First-principles data

With SOGGA, we obtain for NiPd7B4 in Cm (-1.6% strain applied along the [001] axis) a N(E) within ~0.4 eV of EF of 0.294 states/eV per atom. Calculations on Nb11Ta in Cmmm (at 6 GPa) with PBEsol yield a N(E) within ~0.4 eV of EF of 1.347 states/eV per atom. With SCAN+rVV10, we obtain for CoRh2S4 in Fd-3m a N(E) within ~0.4 eV of EF of 0.568 states/eV per atom. With PBEsol, we obtain for AgAlPbO4 in I-4 a N(E) within ~0.4 eV of EF of 0.278 states/eV per atom. Calculations on Nb2VMn3 in P6_3/mmc (120° spin structure) with rVV10 (remark: doubtful) yield a N(E) within ~0.4 eV of EF of 1.530 states/eV per atom, a largest atomic spin magnetic moment of 0.000 μ_B and a ΔE vs. the calculation with initially parallel spins of 5.656 meV per Mn atom. With HSE06, we obtain for CoRh6Au in P4/mmm (remark: not the ground state) a N(E) within ~0.4 eV of EF of 0.868 states/eV per atom, a spin polarization ratio near the Fermi energy of -2.34 % and a largest atomic spin magnetic moment of 2.491 μ_B. Calculations on V2Mn4GeSi in P4/mmm (ordering with P4/mmm symmetry, 100% of pairs unlike) with r2SCAN (remark: doubtful) yield a N(E) within ~0.4 eV of EF of 0.485 states/eV per atom, a spin polarization ratio near the Fermi energy of -94.43 % and a largest atomic spin magnetic moment of 0.928 μ_B. With OFR2, we obtain for Au8In2SnPbSb4 in Cmmm (applied [100]–[010] shear of +3%) a N(E) within ~0.4 eV of EF of 0.435 states/eV per atom.